First-principles data

When the (100) surface of Mg2Cd3S3Se2 (Imm2, #44) (4.2-Å-thick slab) is calculated with r²SCAN, the electron affinity χ is 3.37 eV.